With DFT-r2SCAN, we obtain for the (001) facet of orthorhombic Ca-Ni-In compound CaNiIn2 [Cmcm] (In termination above CaNi) a surface energy of 1.17 J/m².
With DFT-r2SCAN, we obtain for the (10-11) facet of CaCu5-type LaNi5 (a half-occupied layer of Ni termination above Ni and LaNi2) a surface energy of 1.95 J/m².
Calculations on the (102) surface of LaRhAsN [P4/nmm] (ending in half a plane of N over Rh) with DFT-r2SCAN yield a surface energy of 0.76 J/m².
Calculations on the (110) facet of cubic Co-Ti-Ga compound Co2TiGa [Fm-3m] (Co2TiGa termination above Co2TiGa) with DFT-r2SCAN yield a surface energy of 2.30 J/m².
Calculations on the (001) facet of triclinic CuWO4 (O termination above CuO) with DFT-r2SCAN yield a surface energy of 0.44 J/m².
With DFT-r2SCAN, we obtain for the (0001) facet of hexagonal Au-Al-Sn compound Au2Al2Sn [P63/mmc] (a half-occupied layer of Sn termination above Au) a surface energy of 0.90 J/m².
With DFT-r2SCAN, we obtain for the (111) facet of cubic magnesium nickel carbide MgNi3C [Pm-3m] (a half-occupied layer of C termination above MgNi3) a surface energy of 1.94 J/m².
Calculations on the (001) facet of triclinic AgMnPO4 [P-1] (O termination above P) with r2SCAN+U yield a surface energy of 0.65 J/m².
With r2SCAN+U, we obtain for the (100) facet of monoclinic iron niobium oxide FeNbO4 [C2/m] (O termination above Nb) a surface energy of 1.09 J/m².
Calculations on the (100) facet of orthorhombic platinum tin sulfide PtSnS [Pca21] (SnS termination above Pt) with DFT-r2SCAN yield a surface energy of 1.13 J/m².
Calculations on the (101) facet of tetragonal niobium nitride Nb4N5 [I4/m] (N termination above Nb) with DFT-r2SCAN yield a surface energy of 1.89 J/m².
Calculations on the (001) surface of BaYAgSe3 [P21/m] (ending in Se over YSe) with r2SCAN+rVV10 yield a surface energy of 0.56 J/m².
With DFT-r2SCAN, we obtain for the (110) facet of tetragonal Mn-Ni compound MnNi4 [I4/m] (a half-occupied layer of Mn termination above Ni) a surface energy of 2.44 J/m².
Calculations on the (100) facet of cubic Zn4P6N12Te [I-43m] (a half-occupied layer of P termination above 2 Zn) with DFT-r2SCAN yield a surface energy of 2.06 J/m².
Calculations on the (120) facet of orthorhombic Cu2MgSiSe4 [Pmn21] (CuSe termination above MgSe and Se) with DFT-r2SCAN yield a surface energy of 0.27 J/m².
Calculations on the (110) facet of δ′-Ti2N (a half-occupied layer of Ti2N termination above Ti2N) with DFT-r2SCAN yield a surface energy of 2.79 J/m².
Calculations on the (10-10) facet of hexagonal Th-Rh-Ga compound ThRhGa [P-62m] (Th termination above Rh) with DFT-r2SCAN yield a surface energy of 1.51 J/m².
With DFT-r2SCAN, we obtain for the (110) facet of monoclinic fergusonite-type HoNbO4 (HoO termination above O) a surface energy of 1.28 J/m².
Calculations on the (11-1) facet of monoclinic ZrSi2O6 [C2/c] (O termination above Si) with DFT-r2SCAN yield a surface energy of 1.03 J/m².
With r2SCAN+U, we obtain for the (112) facet of triclinic sodium iron oxide Na4FeO4 [P-1] (O (out of NaO) termination above Na, Na (out of NaO) and NaFe) a surface energy of 0.53 J/m².
With DFT-r2SCAN, we obtain for the (101) surface of Sr5Ga6O14 [P21/c] (ending in half a plane of O over half a plane of O and O) a surface energy of 0.97 J/m².
Calculations on the (01-12) facet of rhombohedral Y-Co compound YCo3 [R-3m] (3 Co termination above Y) with DFT-r2SCAN yield a surface energy of 1.70 J/m².
Calculations on the (01-11) surface of LiYbCu2P2 [P-3m1] (ending in half a plane of Li over Cu) with DFT-r2SCAN yield a surface energy of 0.89 J/m².
With DFT-r2SCAN, we obtain for the (0001) facet of hcp Re (Re termination above Re) a surface energy of 2.77 J/m².